Computed values

Q: What does r²SCAN+rVV10 give for SF$_6$ adsorbed on hydroxylated hexagonal La$_2$O$_3$(0001) with 10.0 OH per nm² (coverage 0.83 per nm², intact) (remark: not checked against measurements; one of several forms of this termination; the surface is metastable, as it has a lower form; at best metastable, as a reacted form is lower in r2SCAN+rVV10)?
A: The adsorption energy (negative if bound) is -0.38 eV.

Q: What does HSE06-D3//r²SCAN+rVV10 give for trimethyl(pyrrolidino)silane adsorbed on amorphous SiO2 with 4.1 OH per nm² (coverage 0.69 per nm², intact) (remark: the same calculation in r2SCAN+rVV10 missed its lab check; one small patch, and a learned potential made the glass; the surface is metastable, as it has a lower form; at best metastable, as a reacted form is lower in r2SCAN+rVV10)?
A: The adsorption energy (negative if bound) is -1.23 eV.

Q: What does rev-vdW-DF2 give for H$_2$O on the Mo/Si-terminated (110) surface of tetragonal MoSi$_2$ (remark: this method missed its lab check)?
A: The adsorption energy (negative if bound) is -0.72 eV.

Q: What does RPBE-D3//r²SCAN+rVV10 give for Br$_2$ adsorbed on H-terminated Si(100)-(2×1) with one H per dimer atom (coverage 0.85 per nm², intact) (remark: not checked against measurements; at best metastable, as a reacted form is lower in r2SCAN+rVV10)?
A: The adsorption energy (negative if bound) is -0.34 eV.

Task: estimate the RPBE-D3//r²SCAN+rVV10 result for CoCp(CO)2 adsorbed on a free sheet of graphene (coverage 0.77 per nm², intact) (remark: not checked against measurements).
Answer: adsorption energy (negative if bound) -0.49 eV

Q: What does HSE06-D3//r²SCAN+rVV10 give for benzaldehyde adsorbed on amorphous HfO2 with 6.7 OH per nm² (coverage 0.84 per nm², intact) (remark: not checked against measurements; one small patch, and a learned potential made the glass)?
A: The adsorption energy (negative if bound) is -1.47 eV.

Q: What does RPBE//rev-vdW-DF2 give for SiH2I2 adsorbed on Si-terminated C54-TiSi2(111) (remark: the same calculation in rev-vdW-DF2 missed its lab check; a pose with a barely broken bond is lower; some starts fell apart, so it may be short-lived)?
A: The adsorption energy (negative if bound) is 0.34 eV and the formation energy (against HI(g), SiH4(g) and H2(g)) is -0.88 eV.

Task: estimate the r²SCAN+rVV10//rev-vdW-DF2 result for C6H6 adsorbed on Mo(110) precovered with 4.5 CN per nm² (1.12 nm² cell) (remark: the same calculation in rev-vdW-DF2 missed its lab check on clean surfaces; the layer rearranges into a higher form than its reference, and a lower one may exist).
Answer: adsorption energy (negative if bound) -2.11 eV and change in adsorption energy from the clean surface (positive if weaker) 0.69 eV

Q: What does RPBE//rev-vdW-DF2 give for NH3 adsorbed on Ru(0001) precovered with 1.3 dmpd per nm² (1.59 nm² cell, dmpd: 2,4-dimethylpentadienyl) (remark: the same calculation in rev-vdW-DF2 missed its lab check on clean surfaces)?
A: The adsorption energy (negative if bound) is -0.29 eV.

Q: What does HSE06-D3//r²SCAN+rVV10 give for AlMe2Cl adsorbed on AlN(10-10), with one OH on each top Al and one H on each top N (coverage 1.08 per nm², intact) (remark: not checked against measurements; counts from the monomer, though the vapour can be largely dimers; the surface is metastable, as it has a lower form)?
A: The adsorption energy (negative if bound) is -1.88 eV.

Task: estimate the r²SCAN+rVV10 result for SiMe3Cl adsorbed on bare monoclinic ZrO2(-111) (coverage 0.75 per nm², intact) (remark: not checked against measurements; at best metastable, as a reacted form is lower in r2SCAN+rVV10).
Answer: adsorption energy (negative if bound) -0.84 eV

Task: estimate the rev-vdW-DF2 result for Hf(NEt2)4 adsorbed on bare β-Mo2N(001) (coverage 0.69 per nm², intact) (remark: the same calculation in r2SCAN+rVV10 missed its lab check; the surface is metastable, as it has a lower form).
Answer: adsorption energy (negative if bound) -2.59 eV

Q: What does HSE06-D3//r²SCAN+rVV10 give for EtCOOH adsorbed on fluorinated α-Al2O3(0001), with 15.3 bridging F per nm² (coverage 0.73 per nm², intact) (remark: not checked against measurements)?
A: The adsorption energy (negative if bound) is -0.38 eV.

Task: estimate the r²SCAN+rVV10//rev-vdW-DF2 result for C$_2$H$_4$(ads) on CoAl(110) with Al/Co termination (remark: the same calculation in rev-vdW-DF2 missed its lab check; the slab's lower magnetic state isn't used).
Answer: adsorption energy (negative if bound) -1.69 eV and formation energy (against CH4(g) and H2(g)) 0.93 eV

Task: estimate the rev-vdW-DF2 result for the H$_2$S adsorption complex on clean W(110) (coverage 0.88 per nm², intact) (remark: the same calculation in r2SCAN+rVV10 missed its lab check; at best metastable, as a reacted form is lower in r2SCAN+rVV10).
Answer: adsorption energy (negative if bound) -1.21 eV

Q: What does rev-vdW-DF2//r²SCAN+rVV10 give for SiF$_4$ adsorbate on the (010) face of fluorinated β-Ga$_2$O$_3$, 2.9 terminal F/nm² and 8.7 bridging F/nm² (coverage 0.73 per nm², intact) (remark: not checked against measurements; the surface is metastable, as it has a lower form)?
A: The adsorption energy (negative if bound) is -0.47 eV.

Task: estimate the rev-vdW-DF2 result for atomic F/Au(111), clean surface (coverage 0.86 per nm²) (remark: the same calculation in r2SCAN+rVV10 missed its lab check; the real surface's reconstruction is left out).
Answer: adsorption energy (negative if bound) -3.05 eV and adsorption energy (against half a free F2 molecule) -1.87 eV

Q: What does rev-vdW-DF2//r²SCAN+rVV10 give for HfI$_4$ on NH$_2$/NH-covered amorphous Si$_3$N$_4$ (4.3 and 4.3 per nm², respectively) (coverage 0.86 per nm², intact) (remark: not checked against measurements; one small patch, and a learned potential made the glass; the surface is metastable, as it has a lower form; at best metastable, as a reacted form is lower in r2SCAN+rVV10)?
A: The adsorption energy (negative if bound) is -1.71 eV.

Q: What does ωB97M-V//r²SCAN+rVV10 give for NH$_2$ on the fluorinated anatase TiO$_2$(101) surface, terminal F 5.2 nm⁻², bridging F 5.2 nm⁻² (coverage 0.86 per nm², intact) (remark: not checked against measurements)?
A: The adsorption energy (negative if bound) is -0.46 eV.

Q: What does RPA+rSE@PBEsol//r²SCAN+rVV10 give for H$_2$S on defective single-layer MoS$_2$ (unsupported), with 1 in 16 S sites of the top S layer vacant (coverage 0.72 per nm², intact) (remark: not checked against measurements; probably bound too strongly, as single excitations are large)?
A: The adsorption energy (negative if bound) is -0.07 eV.

Task: estimate the rev-vdW-DF2 result for trisilylamine adsorbed on θ-TaN(0001), with a full layer of NH in the places of the next N (coverage 1.12 per nm², intact) (remark: not checked against measurements; an idealized termination).
Answer: adsorption energy (negative if bound) -0.49 eV

Q: What does RPBE-D3//r²SCAN+rVV10 give for SiH$_2$Cl$_2$ adsorbed on Ge(100)-(2×1) with one OH and one H per dimer, all OH on the same side of the row (coverage 0.78 per nm², intact) (remark: not checked against measurements; at best metastable, as a reacted form is lower in r2SCAN+rVV10)?
A: The adsorption energy (negative if bound) is -0.36 eV.

Task: estimate the optB88-vdW//rev-vdW-DF2 result for CH$_3$CH$_2$CH$_3$(ads) on NiSi(111) with Ni/Si termination (remark: the same calculation in rev-vdW-DF2 missed its lab check).
Answer: adsorption energy (negative if bound) -0.42 eV and formation energy (against CH4(g) and H2(g)) 0.92 eV

Task: estimate the optB88-vdW//rev-vdW-DF2 result for SiH$_4$ surface species on a NiSi$_2$(111) slab with silicon termination (remark: the same calculation in rev-vdW-DF2 missed its lab check).
Answer: adsorption energy (negative if bound) -0.26 eV